First-principles data

When SrNiO₂ (space group Cmcm) (ISPIN = 1) is calculated with r2SCAN+U, the energy of formation is -2.0 eV/atom. When RbPtAs (space group P21/c) (no spin) is calculated with DFT (r2SCAN), the energy of formation is -0.6 eV/atom. We ran r2SCAN+rVV10 on NaGaSe₂S₂ (space group P1) and found that its energy of formation is -0.6 eV/atom. When Ag₂V₃SeS₆ (space group P6̄2m) is calculated with DFT (r2SCAN), the energy of formation is -0.8 eV/atom. When AlReCl8 (space group Cmcm) is calculated with r2SCAN+rVV10, the energy of formation is -1.2 eV/atom. We ran DFT (r2SCAN) on ScNbIn₂ (space group P4/mmm) and found that its energy of formation is -0.2 eV/atom. When LaIr₃Sn₄ (space group P4/mmm) (ISPIN = 1) is calculated with DFT (r2SCAN), the energy of formation is -0.5 eV/atom. When YO(OH) (space group Pm) is calculated with r2SCAN+rVV10, the energy of formation is -2.9 eV/atom. We ran DFT-PBE on ZnHfF₆ (space group P3̄1c) and found that its energy of formation is -3.2 eV/atom. We ran DFT (r2SCAN) on LaYNiMnO₆ (space group Pc) and found that its energy of formation is -2.8 eV/atom. When Tl₂Cd₂Te₃ (space group Pnma) is calculated with DFT (r2SCAN), the energy of formation is -0.5 eV/atom. We ran DFT-PBE on NaH (space group F4̄3m) and found that its energy of formation is -0.1 eV/atom. In experiments on NaH (Fm-3m), the formation enthalpy is -56.275 kJ/mol (298.15 K). When Ho₃Mg₃PdIn₂ (space group P6̄2m) is calculated with DFT (r2SCAN), the energy of formation is -0.6 eV/atom. We ran DFT-PBE on Ba₄Fe₃PtO₁₂ (space group Im3̄) and found that its energy of formation is -1.8 eV/atom. We ran DFT (r2SCAN) on beta-cristobalite AlPO4 (space group F-43m) and found that its energy of formation is -2.8 eV/atom. Experiment gives AlPO4 (phase not stated) a formation enthalpy of -1733.8 kJ/mol (single crystal, 298 K). We ran r2SCAN+U on CuCo(SeO₃)₂ (space group P2₁/c) and found that its energy of formation is -1.0 eV/atom.